Computed values

A C atom (in C4H12GaN2; bonded to 3 H and N; one of 4 alike) of the adsorbed product of the step O-H* + Ga(NMe2)3 → O-Ga(NMe2)2* + HNMe2 on monoclinic HfO$_{2}$(-111) hydroxylated to 2.3 bridged and 2.3 terminal OH groups/nm² (surface concentration Γ = 0.76 nm⁻²) was studied in r2SCAN ΔSCF on r2SCAN+rVV10 geometries (remark: not checked against measurements; the product may have lower forms), where its core-level C 1s binding-energy shift (relative to C bonded to 3 H and N in gaseous Ga(NMe2)3) equals -0.54 eV, its initial-state part of the C 1s shift (relative to C bonded to 3 H and N in gaseous Ga(NMe2)3) equals 0.62 eV and its final-state (screening) part of the C 1s shift (relative to C bonded to 3 H and N in gaseous Ga(NMe2)3) equals -1.16 eV. A C atom (in C5H10O2; bonded to 3 H and C; one of 3 alike) of reacted tBuCOOH (turned into C6H13O2 (with CH3 from the slab, on Si)) on α-cristobalite SiO2(101) with 2.4 OSiMe3 and 2.4 OH per nm² (coverage 0.61 per nm²) was studied in PBEsol ΔSCF on r2SCAN+rVV10 geometries (remark: not checked against measurements; one of several forms of this termination; other products may be lower), where its core-level C 1s binding-energy shift (relative to C bonded to 3 H and C in gaseous tBuCOOH, a mean over 3 such atoms) equals -0.79 eV.